DFT results

We ran HSE06 on the point defect F_O (5-fold site) in Nb1 O6 Sc1 Sr2 (space group C2/m) (1 out of 24) and found that its calculated widest gap near the Fermi level is 4.420 eV and its calculated gap between filled and empty levels is 0.000 eV.
When the (110) surface of CoAg3Cu2 (space group C2/m) (10.3 Å film) is calculated with r2SCAN, the net moment is 0.34 μB/atom.
When a Cd4 Fe1 O1 Se4(100) slab (space group I-4) (thickness t = 13.6 Å) is calculated with r2SCAN, the spin polarisation near the Fermi level is -94.41 % and the largest spin moment on one atom is 3.419 μB.
When a neutral Te interstitial in ZrTaSe2Te2 (space group P-3m1) (24-atom cell, from the pure elements) is calculated with PET-OMAD-S (machine-learned potential) (remark: doubtful: it includes the strain energy of another functional's geometry), the defect formation energy is 1.34 eV.
When a Cs1 S2 Se1 Ti1(110) slab (space group P-1) (thickness t = 13.7 Å) is calculated with PBEsol, the ionization energy is 4.05 eV.
When an As1 B4 P1 Sb2(11-20) slab (space group R3m) (thickness t = 8.7 Å) is calculated with PET-MAD-S 1.6 (machine-learned potential), the surface energy is 1.31 J/m2.
We ran r2SCAN on the (001) surface of Hf2Zn3 (space group Cmcm) (4.2 Å film) and found that its density of states within about 0.2 eV of the Fermi level is 1.190 states/eV per atom.
We ran HSE06 on the point defect Ti_La in La2Zr2O7 pyrochlore (1 out of 8) and found that its lattice constant a is 10.74 Å and its change in volume per atom is -1.242 %.
We ran PBEsol on a PbFCl-type CeOCl(100) slab (thickness t = 4.0 Å) and found that its surface energy is 0.50 J/m2.
We ran PBEsol on the point defect V_In (q = 0) in In3 Te3 Y10 (space group P-62m) (calculated in a cell of 32 atoms) and found that its density of states within about 0.4 eV of the Fermi level is 0.891 states/eV per atom.
We ran r²SCAN+rVV10 on the point defect Ir_Ni in a sheet of Ni1 S2 (1 out of 8) and found that its substitution energy is 1.31 eV.
When Ag1 Au1 Zn4 Zr2 (space group Amm2) is calculated with r²SCAN+rVV10+SOC, the density of states within about 0.4 eV of the Fermi level is 0.456 states/eV per atom.
We ran HSE06 on a Cl3 Co1 Tl1(10-10) slab (space group P63/mmc) (thickness t = 17.6 Å) and found that its largest spin moment on one atom is 2.698 μB.
We ran SevenNet-l3i5 (machine-learned potential) on As1 Ca2 H1 (space group P4/nmm) and found that its lowest optical phonon at the zone centre (negative if imaginary) is 66.24 cm⁻¹.
We ran PET-MAD-S 1.6 (machine-learned potential) on a Nb2 Sn3(010) slab (space group Cmce) (thickness t = 10.1 Å) and found that its surface energy is 1.31 J/m2.
When the point defect Zn_Au (14-fold site) in Au4 Ca3 Sc1 (space group P4/mmm) (1 out of 16) is calculated with PBEsol (remark: doubtful), the density of states within about 0.4 eV of the Fermi level is 0.600 states/eV per atom.
When a Ba2 Cu3 O6 Tm1(101) slab (space group P4/mmm) (thickness t = 7.3 Å) is calculated with SevenNet-l3i5 (machine-learned potential), the surface energy is 0.77 J/m2.
When an Al3 Cu4 W1(110) slab (space group P4/mmm) (thickness t = 5.8 Å) is calculated with HSE06, the density of states within about 0.2 eV of the Fermi level is 0.263 states/eV per atom.
We ran AM05 on the (11-20) surface of LaRuCo2 (space group R3m) (6.2 Å film) and found that its density of states within about 0.2 eV of the Fermi level is 1.493 states/eV per atom, its spin polarisation near the Fermi level is -44.51 % and its largest spin moment on one atom is 1.554 μB.
When the point defect Zr_Ti in Al1 Co1 Ti1 (space group I4mm) (1 out of 9) is calculated with r²SCAN+SOC, the density of states within about 0.4 eV of the Fermi level is 0.892 states/eV per atom.
When an Au5 Ta1(110) slab (space group C2/m) (thickness t = 8.3 Å) is calculated with r²SCAN+D3(BJ)-ATM (remark: doubtful: it includes the strain energy of another functional's geometry), the surface energy is 1.50 J/m2.
We ran PET-OMat-S (machine-learned potential) on a Ga4 Mn5 V1(110) slab (space group P4/mmm) (thickness t = 8.0 Å) and found that its surface energy is 1.41 J/m2.
When NaMg2AlS4 (space group I-42m) is calculated with DSH, the calculated widest gap near the Fermi level is 5.514 eV and the calculated gap between filled and empty levels is 5.514 eV.
When the point defect In_Fe in cubic SrFeO3 (1 out of 7) is calculated with MS-B86bl (remark: doubtful: it includes the strain energy of another functional's geometry), the substitution energy is 0.78 eV.